First-principles data

## barium samarium germanide BaSmGe₂ (Cmcm, orthorhombic)
HSE12s results
density of states within about 0.2 eV of the Fermi level: 0.309 states/eV per atom
spin polarisation near the Fermi level: 14.66 %
largest spin moment on one atom: 5.921 μB

## YPdAl5 (P4/mmm), +0.5% uniaxial strain along [100]
rVV10 results
density of states within about 0.2 eV of the Fermi level: 0.318 states/eV per atom
energy relative to the unstrained cell: 0.203 meV/atom
uniaxial stress, positive in tension: 0.758 GPa